DFT results

cubic Hf1 Zn4 Zr1 [F$\bar{4}$3m], neutral Zr vacancy ($\mathrm{V_{Zr}}$), calculated in a cell of 24 atoms by mBEEF → N(E) within ~0.4 eV of E$_F$ 0.745 states/eV per atom